Simulation summary

[Pt(SO4)(OH)(H2O)2]− in water, square planar, singlet, ligand bound by 1 sulfuryl O; ligand, in any protonation state: sulfate; B3LYP-D4/C-PCM with no outer waters; highest ν_harm 3774 cm⁻¹
[CrO2(C2O4)(H2O)](aq), distorted trigonal bipyramidal, singlet, ligand bound by 2 carboxyl O; ligand, in any protonation state: oxalate; B3LYP-D4/C-PCM with no outer waters; highest ν_harm 3762 cm⁻¹
[NbO(HSO4)(SO4)(H2O)3](aq), pentagonal bipyramidal, singlet, ligand bound by 3 sulfuryl O, protonated at sulfuryl O; ligand, in any protonation state: sulfate; B3LYP-D4/C-PCM with no outer waters; highest ν_harm 3780 cm⁻¹
aqueous species Ru(C3H2O4)2(OH)(H2O)²⁻, octahedral, doublet, ligand bound by 4 carboxyl O; ligand, in any protonation state: malonate; B3LYP-D4/C-PCM with no outer waters; highest ν_harm 3796 cm⁻¹